Simulation summary

Formula  Case  Method  Remark  Result
Si(100) 2×1 with both atoms of every dimer bearing one H  etch step (*Ge)(*Si)(*SiH)SiF + HF(g) + H2O(g) → (*Ge)(*SiH)SiF2 + *SiH + H2O(g) (HF breaking the Si-Si back bond, with H2O as the proton's relay; Ge in place of one of the site's Si neighbours), 1.18 nm² surface cell  r2SCAN+rVV10  -  new silicon–fluorine bond length in the product 1.60 Å; new silicon–hydrogen bond length in the product 1.49 Å
amorphous SiO2 with 1.4 × 10¹⁴ free OH groups/cm²  etch step (*O)2SiF2 + HF(g) → (*O)SiF3 + *OH (HF breaking the Si-O back bond; once the site has reacted with 1 HF), Si site with initial bond lengths Si-F 1.58, 1.58 Å and Si-O 1.59, 1.60 Å, breaking the 1.60 Å bond, 1.45 nm² cell  r2SCAN+rVV10  one patch of a glass that a learned potential made; one site of one small amorphous model; the surface is metastable, as it has a lower form  interatomic distance between the newly bonded Si and F atoms in the product 1.57 Å; interatomic distance between the newly bonded O and H atoms in the product 0.96 Å
Si0.5Ge0.5(100)-(2×1), with one H on each dimer atom  etch step (*Ge)2(*GeH)SiF + HF(g) + H2O(g) → (*Ge)2SiF2 + *GeH2 + H2O(g) (HF breaking the Si-Ge dimer bond, with H2O as the proton's relay), one Si at the site coordinated before the step to F at 1.61 Å and Ge at 2.38, 2.39 and 2.45 Å, 1.22 nm² simulation cell  r2SCAN+rVV10  one random arrangement of the alloy  new silicon–fluorine bond length in the product 1.60 Å; new germanium–hydrogen bond length in the product 1.52 Å